Relaxed structures from a DFT study of interstitial H at the Sb core of the 30° Shockley partial in GaSb (F-43m)

They can include metastable forms and reference structures, such as a clean host or a free molecule. Learned potentials proposed many of the starting structures, and made any amorphous part.

The defect in the dipole's cell (Ga288HSb288, charge +1), relaxed in r2SCAN:
577
Lattice="23.1983 -21.2788 1.0439 21.9976 21.2788 -0.9209 0 0 17.3492" pbc="T T T"
Sb 13.515 10.177 -0.394
Ga 16.039 11.049 -0.255
Ga 31.079 11.069 -0.315
Sb 18.602 6.636 -0.204
Sb 26.13 6.627 -0.169
Ga 21.111 7.51 -0.169
Ga 28.626 7.506 -0.224
Sb 21.084 10.168 -0.184
Sb 28.594 10.159 -0.231
Ga 23.59 11.047 -0.179
Sb 16.068 13.715 -0.223
Ga 18.589 14.592 -0.151
Ga 26.095 14.591 -0.172
Ga 18.67 3.98 -0.132
Ga 26.203 3.973 -0.107
Sb 23.594 13.706 -0.141
Sb 26.124 17.248 -0.092
Sb 18.655 17.253 -0.058
Ga 21.173 18.152 -0.034
Sb 14.023 -0.485 0.125
Ga 16.466 0.446 0.056
Ga 23.843 0.432 0.052
Ga 14.043 -3.148 0.298
Ga 29.069 -3.096 0.265
Sb 31.694 -7.501 0.431
Sb 34.228 -3.878 0.433
Ga 11.617 -6.828 0.506
Ga 34.212 -6.565 0.533
Sb 11.63 -4.215 0.499
Sb 9.082 -7.578 0.636
Ga 6.615 -3.126 0.763
Ga 36.773 -3.039 0.928
Sb 6.657 -0.449 0.925
Ga 4.218 0.483 1.048
Sb 44.573 -0.459 1.191
Ga 42.103 0.448 1.257
Sb 4.569 3.125 1.302
Sb 36.938 -0.395 1.415
Ga 7.13 3.987 1.372
Sb 7.182 6.651 1.475
Ga 37.32 4.053 1.629
Sb 37.36 6.691 1.673
Ga 9.719 7.503 1.681
Ga 12.256 11.095 1.748
Sb 12.357 3.045 1.814
Sb 34.835 3.217 1.83
Ga 32.364 7.569 1.801
Sb 32.344 10.207 1.827
Ga 14.864 3.971 1.939
Sb 14.809 6.633 1.855
Sb 29.889 6.638 1.936
Ga 17.325 7.514 1.949
Sb 17.309 10.175 1.928
Ga 27.342 11.042 1.945
Sb 10.367 -0.677 1.973
Ga 29.95 3.981 2.006
Sb 22.373 6.628 2.009
Ga 24.874 7.506 2
Sb 24.843 10.162 1.987
Ga 19.824 11.052 1.982
Sb 19.84 13.712 2.021
Sb 27.336 13.694 1.979
Ga 22.35 14.596 2.038
Sb 32.524 -0.437 2.131
Sb 19.943 3.092 2.062
Sb 27.464 3.09 2.065
Ga 22.443 3.972 2.074
Sb 22.403 17.256 2.128
Ga 24.908 18.155 2.102
Sb 25.135 -0.451 2.216
Ga 12.738 0.434 2.227
Ga 20.108 0.442 2.235
Ga 27.627 0.435 2.171
Ga 22.762 -17.264 2.348
Sb 17.628 -0.45 2.279
Sb 20.26 -18.166 2.386
Sb 22.836 -14.608 2.435
Ga 25.347 -13.721 2.444
Ga 22.836 -6.641 2.444
Sb 22.774 -3.985 2.374
Ga 17.759 -3.106 2.392
Ga 25.277 -3.106 2.376
Ga 17.853 -13.708 2.501
Sb 17.859 -11.058 2.529
Sb 25.373 -11.063 2.476
Ga 20.357 -10.177 2.479
Ga 27.888 -10.183 2.521
Sb 20.335 -7.522 2.463
Sb 27.881 -7.523 2.494
Ga 15.322 -6.664 2.533
Sb 15.28 -4.011 2.475
Sb 30.355 -3.979 2.477
Ga 32.864 -3.054 2.53
Ga 30.397 -6.639 2.574
Ga 10.347 -3.261 2.603
Sb 32.942 -11.096 2.678
Ga 12.856 -10.223 2.663
Sb 12.843 -7.585 2.695
Sb 35.477 -7.502 2.736
Ga 34.812 0.705 2.667
Ga 7.832 -6.707 2.822
Sb 7.847 -4.065 2.878
Ga 38.009 -6.657 2.978
Ga 8.117 0.446 2.987
Sb 38.065 -3.994 3.072
Ga 40.612 -3.13 3.163
Sb 3.042 -0.455 3.215
Ga 0.572 0.457 3.284
Sb 40.884 -0.475 3.412
Ga 38.417 0.39 3.521
Sb 8.439 3.066 3.524
Sb 38.541 3.081 3.741
Ga 11.006 3.893 3.912
Sb 10.993 6.582 3.879
Ga 36.114 7.569 3.857
Sb 13.517 10.181 3.945
Ga 33.631 4.173 3.989
Sb 33.593 6.781 3.983
Ga 13.514 7.501 3.998
Ga 31.096 11.066 4.021
Sb 18.597 6.632 4.135
Ga 28.635 7.522 4.11
Sb 28.6 10.174 4.105
Ga 16.038 11.059 4.084
Sb 16.061 13.728 4.119
Sb 16.151 3.091 4.153
Sb 31.212 3.093 4.159
Ga 18.662 3.974 4.209
Ga 26.204 3.972 4.229
Sb 26.14 6.629 4.167
Ga 21.107 7.509 4.169
Sb 21.086 10.168 4.152
Ga 23.593 11.051 4.158
Sb 23.606 13.711 4.194
Ga 18.584 14.596 4.193
Ga 26.11 14.6 4.164
Sb 26.161 17.259 4.238
Ga 31.283 0.411 4.31
Sb 23.711 3.089 4.254
Sb 18.644 17.256 4.294
Ga 21.163 18.153 4.311
Sb 28.812 -0.454 4.392
Sb 21.386 -0.447 4.402
Ga 16.314 0.444 4.411
Ga 23.874 0.436 4.376
Sb 24 -18.159 4.509
Ga 26.524 -17.26 4.523
Ga 21.507 -3.102 4.531
Sb 13.828 -0.471 4.482
Ga 19.021 -17.272 4.572
Sb 26.6 -14.603 4.614
Ga 21.588 -13.724 4.612
Sb 21.606 -11.066 4.645
Ga 24.112 -10.182 4.641
Sb 24.095 -7.525 4.622
Ga 19.076 -6.642 4.631
Ga 26.605 -6.648 4.648
Sb 19.015 -3.988 4.566
Sb 26.547 -3.992 4.568
Ga 14.006 -3.123 4.627
Ga 29.055 -3.1 4.609
Sb 19.089 -14.614 4.652
Ga 29.126 -13.724 4.679
Sb 29.16 -11.059 4.701
Ga 16.607 -10.177 4.706
Sb 16.582 -7.528 4.696
Sb 14.118 -11.075 4.809
Ga 31.686 -10.179 4.822
Sb 31.7 -7.501 4.767
Ga 11.56 -6.645 4.844
Sb 11.524 -3.985 4.844
Sb 34.247 -3.882 4.767
Ga 34.221 -6.568 4.867
Sb 9.08 -7.565 4.976
Ga 6.671 -3.133 5.093
Ga 36.815 -3.084 5.245
Sb 6.903 -0.47 5.192
Ga 34.896 0.7 5.181
Ga 4.414 0.453 5.328
Sb 44.519 -0.457 5.559
Ga 42.037 0.447 5.643
Sb 4.598 3.111 5.627
Sb 37.177 -0.467 5.702
Ga 7.147 3.975 5.691
Sb 7.195 6.643 5.799
Ga 37.345 4.06 5.92
Sb 37.369 6.696 5.999
Ga 9.727 7.499 6.015
Sb 34.875 3.198 6.08
Ga 12.256 11.097 6.086
Sb 12.326 3.029 6.153
Sb 14.8 6.622 6.197
Ga 32.357 7.582 6.185
Sb 32.341 10.219 6.187
Ga 14.84 3.954 6.283
Ga 29.942 3.988 6.305
Sb 22.374 6.628 6.344
Sb 29.882 6.644 6.275
Ga 17.317 7.508 6.287
Ga 24.876 7.507 6.333
Sb 17.308 10.171 6.262
Sb 24.844 10.163 6.323
Ga 19.824 11.047 6.318
Ga 27.343 11.045 6.285
Sb 27.339 13.699 6.322
Sb 32.747 -0.381 6.414
Sb 19.941 3.093 6.399
Sb 27.458 3.091 6.405
Ga 22.442 3.971 6.411
Sb 19.847 13.708 6.354
Ga 22.357 14.597 6.37
Ga 24.931 18.161 6.428
Ga 20.103 0.44 6.544
Ga 27.578 0.436 6.549
Sb 22.422 17.257 6.456
Sb 25.1 -0.455 6.575
Sb 17.617 -0.447 6.577
Ga 12.473 0.393 6.603
Sb 20.251 -18.166 6.729
Ga 22.759 -17.266 6.689
Sb 22.768 -3.986 6.714
Ga 17.741 -3.102 6.72
Ga 25.27 -3.108 6.716
Sb 22.834 -14.609 6.774
Ga 17.859 -13.704 6.832
Ga 25.346 -13.718 6.782
Sb 25.376 -11.059 6.813
Ga 20.357 -10.175 6.817
Sb 20.33 -7.521 6.802
Sb 27.892 -7.514 6.829
Ga 22.832 -6.642 6.783
Sb 15.256 -3.997 6.804
Sb 30.379 -3.957 6.808
Sb 17.859 -11.054 6.865
Ga 27.893 -10.176 6.858
Ga 15.313 -6.65 6.863
Ga 30.411 -6.624 6.908
Ga 32.894 -3.017 6.852
Sb 32.945 -11.099 7.016
Ga 12.847 -10.197 6.976
Sb 12.825 -7.553 6.983
Sb 35.473 -7.502 7.078
Ga 10.308 -3.112 7.067
Ga 7.833 -6.692 7.167
Sb 7.849 -4.052 7.245
Ga 38.002 -6.653 7.33
Sb 38.046 -3.988 7.439
Ga 8.085 0.441 7.418
Ga 40.588 -3.117 7.512
Sb 3.127 -0.448 7.488
Ga 0.648 0.455 7.572
Sb 10.404 -0.619 7.84
Sb 40.766 -0.453 7.801
Sb 8.395 3.074 7.875
Ga 38.277 0.481 7.952
Sb 38.512 3.14 8.089
Ga 10.969 3.886 8.239
Sb 10.987 6.575 8.221
Ga 36.113 7.565 8.184
Ga 33.645 4.011 8.301
Sb 33.627 6.667 8.307
Ga 13.507 7.498 8.335
Sb 13.516 10.178 8.282
Sb 28.594 10.164 8.444
Ga 16.04 11.051 8.42
Ga 31.078 11.081 8.362
Sb 16.155 3.076 8.488
Sb 31.178 3.121 8.484
Ga 18.656 3.975 8.545
Sb 18.598 6.633 8.471
Sb 26.13 6.628 8.506
Ga 21.108 7.509 8.506
Ga 28.626 7.511 8.45
Sb 21.085 10.169 8.491
Ga 23.592 11.05 8.496
Sb 16.07 13.717 8.452
Sb 23.6 13.711 8.534
Ga 18.592 14.594 8.522
Ga 26.102 14.601 8.503
Ga 31.407 0.477 8.556
Sb 23.707 3.087 8.593
Ga 26.202 3.973 8.567
Sb 18.661 17.254 8.615
Sb 26.146 17.26 8.585
Ga 21.182 18.153 8.638
Sb 21.344 -0.449 8.741
Sb 28.914 -0.445 8.688
Ga 23.833 0.432 8.723
Sb 24.017 -18.161 8.839
Ga 26.539 -17.266 8.847
Sb 13.915 -0.469 8.762
Ga 16.383 0.428 8.75
Ga 19.018 -17.268 8.914
Sb 26.608 -14.607 8.943
Ga 21.586 -13.723 8.95
Sb 18.998 -3.985 8.898
Sb 26.558 -3.984 8.901
Ga 21.494 -3.103 8.866
Ga 29.069 -3.096 8.939
Sb 19.084 -14.61 8.99
Ga 29.133 -13.732 9.004
Sb 21.609 -11.065 8.98
Sb 29.162 -11.064 9.035
Ga 16.596 -10.181 9.041
Ga 24.115 -10.18 8.978
Sb 16.567 -7.528 9.029
Sb 24.101 -7.522 8.956
Ga 19.063 -6.641 8.967
Ga 26.612 -6.643 8.982
Ga 14.001 -3.12 8.981
Sb 14.1 -11.066 9.133
Sb 31.695 -7.503 9.106
Sb 34.229 -3.879 9.107
Ga 31.686 -10.181 9.158
Ga 11.598 -6.744 9.2
Ga 34.213 -6.566 9.208
Sb 11.564 -4.126 9.162
Sb 9.081 -7.565 9.314
Ga 6.642 -3.104 9.436
Ga 36.773 -3.04 9.602
Sb 6.746 -0.429 9.56
Ga 4.29 0.466 9.718
Sb 44.594 -0.458 9.853
Ga 42.119 0.446 9.924
Sb 4.576 3.118 9.976
Ga 7.127 3.995 10.029
Sb 36.936 -0.396 10.089
Sb 7.183 6.656 10.145
Ga 37.32 4.054 10.298
Sb 37.359 6.692 10.337
Ga 9.722 7.498 10.353
Ga 12.257 11.095 10.423
Sb 12.331 3.034 10.483
Sb 34.835 3.217 10.503
Sb 14.802 6.623 10.531
Ga 32.363 7.569 10.474
Sb 32.343 10.207 10.499
Ga 14.844 3.957 10.613
Sb 29.888 6.637 10.609
Ga 17.319 7.509 10.624
Sb 17.307 10.172 10.602
Ga 27.339 11.038 10.621
Sb 19.937 3.09 10.735
Sb 27.464 3.09 10.739
Ga 22.438 3.969 10.748
Ga 29.95 3.981 10.68
Sb 22.37 6.625 10.683
Ga 24.871 7.504 10.675
Sb 24.84 10.159 10.662
Ga 19.822 11.05 10.656
Sb 19.84 13.712 10.695
Sb 27.33 13.69 10.657
Ga 22.351 14.597 10.711
Sb 32.523 -0.437 10.804
Ga 27.626 0.435 10.842
Sb 22.407 17.257 10.802
Ga 24.915 18.157 10.775
Sb 17.614 -0.452 10.947
Sb 25.134 -0.452 10.883
Ga 12.677 0.42 10.926
Ga 20.097 0.438 10.905
Ga 22.769 -17.267 11.019
Sb 22.772 -3.985 11.042
Ga 25.275 -3.106 11.048
Sb 20.265 -18.167 11.058
Sb 22.84 -14.61 11.107
Ga 25.351 -13.725 11.114
Sb 25.375 -11.065 11.148
Ga 20.356 -10.176 11.15
Sb 20.333 -7.522 11.131
Ga 22.835 -6.641 11.115
Sb 15.259 -4.002 11.145
Ga 17.744 -3.105 11.066
Ga 17.853 -13.708 11.172
Sb 17.858 -11.057 11.197
Ga 27.89 -10.186 11.192
Sb 27.882 -7.526 11.167
Ga 15.315 -6.655 11.209
Ga 30.397 -6.64 11.248
Sb 30.355 -3.979 11.151
Ga 32.865 -3.055 11.204
Ga 12.853 -10.217 11.331
Ga 34.811 0.705 11.341
Sb 32.944 -11.099 11.354
Sb 12.837 -7.578 11.36
Sb 35.478 -7.503 11.411
Ga 10.337 -3.297 11.363
Ga 7.824 -6.712 11.502
Sb 7.831 -4.072 11.568
Sb 10.364 -0.667 11.605
Ga 38.009 -6.657 11.652
Sb 38.066 -3.994 11.745
Ga 7.988 0.477 11.742
Ga 40.613 -3.129 11.834
Sb 3.063 -0.452 11.878
Ga 0.587 0.454 11.95
Sb 40.888 -0.474 12.077
Ga 38.42 0.392 12.189
Sb 8.398 3.087 12.207
Sb 38.541 3.083 12.412
Ga 36.116 7.559 12.524
Ga 10.982 3.874 12.581
Sb 10.987 6.568 12.559
Sb 13.514 10.174 12.62
Ga 33.63 4.171 12.662
Sb 33.593 6.778 12.655
Ga 13.507 7.492 12.672
Ga 31.094 11.054 12.696
Sb 16.15 3.08 12.825
Sb 31.211 3.092 12.832
Sb 18.595 6.629 12.809
Sb 26.139 6.626 12.841
Ga 21.105 7.507 12.844
Ga 28.634 7.516 12.784
Sb 21.083 10.166 12.827
Sb 28.598 10.167 12.78
Ga 23.59 11.048 12.833
Ga 16.035 11.055 12.759
Sb 16.058 13.725 12.793
Ga 26.103 14.595 12.841
Sb 23.711 3.087 12.927
Ga 18.658 3.971 12.883
Ga 26.203 3.969 12.903
Sb 23.6 13.708 12.87
Ga 18.581 14.594 12.866
Sb 26.149 17.255 12.921
Ga 23.88 0.434 13.044
Ga 31.282 0.41 12.983
Sb 18.641 17.255 12.967
Ga 21.159 18.153 12.982
Sb 28.811 -0.454 13.064
Sb 21.394 -0.45 13.065
Ga 16.346 0.435 13.107
Sb 24.002 -18.16 13.184
Ga 19.022 -17.273 13.243
Ga 26.524 -17.261 13.192
Sb 19.018 -3.992 13.231
Sb 26.547 -3.993 13.24
Ga 21.51 -3.104 13.202
Sb 13.865 -0.47 13.193
Sb 19.089 -14.615 13.323
Sb 26.6 -14.603 13.287
Ga 21.589 -13.725 13.283
Ga 29.125 -13.723 13.349
Sb 21.605 -11.066 13.316
Ga 24.112 -10.183 13.313
Sb 24.094 -7.526 13.293
Ga 19.08 -6.645 13.302
Ga 26.605 -6.65 13.32
Ga 14.013 -3.125 13.321
Ga 29.054 -3.1 13.282
H 10.616 -0.642 13.325
Sb 29.16 -11.058 13.376
Ga 16.609 -10.182 13.377
Sb 16.586 -7.532 13.362
Sb 31.7 -7.501 13.442
Sb 34.248 -3.881 13.441
Sb 14.122 -11.087 13.469
Ga 31.686 -10.179 13.496
Ga 11.58 -6.712 13.549
Ga 34.221 -6.567 13.541
Sb 11.555 -4.069 13.56
Sb 9.08 -7.58 13.651
Ga 6.656 -3.134 13.776
Ga 36.816 -3.083 13.918
Sb 6.811 -0.462 13.927
Ga 34.896 0.7 13.854
Ga 4.343 0.461 14.047
Sb 44.516 -0.456 14.222
Ga 42.035 0.448 14.31
Sb 4.581 3.118 14.311
Sb 37.18 -0.465 14.373
Ga 7.126 3.995 14.371
Sb 7.185 6.656 14.482
Ga 37.346 4.059 14.592
Sb 37.369 6.694 14.671
Ga 9.722 7.499 14.689
Sb 12.315 3.014 14.842
Sb 34.875 3.197 14.754
Ga 12.255 11.096 14.76
Sb 14.794 6.611 14.871
Sb 29.881 6.639 14.949
Ga 32.357 7.573 14.86
Sb 17.304 10.165 14.936
Sb 32.343 10.207 14.86
Ga 14.84 3.941 14.955
Ga 29.941 3.984 14.98
Sb 22.375 6.627 15.018
Ga 17.314 7.501 14.961
Ga 24.876 7.504 15.008
Sb 24.84 10.159 14.998
Ga 19.82 11.042 14.992
Ga 27.34 11.034 14.959
Sb 19.841 13.704 15.029
Sb 27.328 13.686 14.997
Ga 22.35 14.592 15.045
Sb 32.746 -0.38 15.088
Sb 19.947 3.091 15.07
Sb 27.457 3.089 15.079
Ga 22.446 3.971 15.085
Sb 22.405 17.252 15.132
Ga 24.91 18.155 15.106
Sb 17.672 -0.458 15.245
Sb 25.101 -0.456 15.248
Ga 20.144 0.441 15.218
Ga 27.579 0.434 15.223
Sb 20.249 -18.165 15.402
Ga 22.756 -17.264 15.361
Sb 22.832 -14.607 15.447
Sb 22.77 -3.988 15.385
Ga 17.765 -3.112 15.396
Ga 25.272 -3.109 15.389
Ga 12.599 0.403 15.392
Ga 17.86 -13.706 15.504
Ga 25.344 -13.717 15.454
Sb 17.861 -11.057 15.538
Sb 25.375 -11.057 15.486
Ga 20.358 -10.177 15.49
Ga 27.892 -10.176 15.533
Sb 20.333 -7.523 15.475
Sb 27.89 -7.514 15.504
Ga 15.332 -6.67 15.539
Ga 22.834 -6.644 15.457
Sb 15.285 -4.017 15.473
Sb 30.378 -3.956 15.482
Ga 32.894 -3.017 15.526
Ga 30.41 -6.623 15.581
Sb 32.943 -11.099 15.691
Ga 12.863 -10.25 15.652
Sb 12.861 -7.619 15.66
Sb 35.472 -7.502 15.752
Ga 7.824 -6.721 15.839
Ga 10.319 -3.274 15.793
Sb 7.821 -4.08 15.925
Ga 38.001 -6.654 16.003
Sb 38.045 -3.988 16.113
Ga 40.586 -3.116 16.186
Sb 3.064 -0.453 16.182
Ga 7.941 0.476 16.161
Ga 0.601 0.46 16.255
Sb 10.303 -0.674 16.379
Sb 40.765 -0.452 16.472
Ga 38.277 0.482 16.625
Sb 8.392 3.09 16.553
Sb 38.51 3.142 16.765
Ga 10.979 3.89 16.93
Sb 10.983 6.578 16.898
Ga 36.118 7.552 16.865
Ga 33.645 4.008 16.976
Sb 33.628 6.664 16.983
Ga 13.507 7.497 17.009
Ga 31.407 0.476 17.231
Sb 16.168 3.084 17.161
Sb 31.178 3.119 17.16
Sb 23.71 3.086 17.268
Sb 21.36 -0.45 17.423
Sb 28.913 -0.445 17.364
Sb 24.005 -18.157 17.517
Ga 26.526 -17.257 17.526
Ga 21.505 -3.105 17.543
Ga 19.016 -17.268 17.589
Sb 26.601 -14.601 17.621
Ga 21.585 -13.723 17.625
Sb 24.101 -7.522 17.632
Ga 19.072 -6.647 17.644
Sb 19.013 -3.991 17.576
Sb 26.557 -3.983 17.577
Sb 19.083 -14.61 17.665
Ga 29.127 -13.728 17.688
Sb 21.608 -11.064 17.656
Sb 29.159 -11.061 17.714
Ga 16.602 -10.19 17.717
Ga 24.114 -10.18 17.653
Sb 16.578 -7.538 17.708
Ga 26.612 -6.642 17.657
Sb 14.109 -11.083 17.82
Ga 31.684 -10.179 17.832
